Simulation summary

Calculations on COZr2 in R3m with PET-OMAD-S (machine-learned potential) yield a bulk modulus B0 of 188 GPa.
Calculations on InIr2SiSr2 in P4mm with PET-OMat-S (machine-learned potential) yield a bulk modulus B0 of 45 GPa.
Calculations on In3Ga2AlN6 in Pmm2 with DFT (PBEsol) yield a bulk modulus B0 of 161 GPa.
With DFT (r2SCAN), we obtain for GaGeMo6 in Pm-3 a bulk modulus B0 of 249 GPa.
Calculations on ZrTaSi in I4/mmm with DFT (PBEsol) yield a bulk modulus B0 of 166 GPa.
Calculations on Ba2InSr in P4/mmm with PET-OMat-S (machine-learned potential) yield a bulk modulus B0 of 14 GPa.
With DFT (PBEsol), we obtain for NaNbS2 in P63/mmc a bulk modulus B0 of 83 GPa.
Calculations on MgNaSb in F-43m with WC yield a bulk modulus B0 of 35 GPa.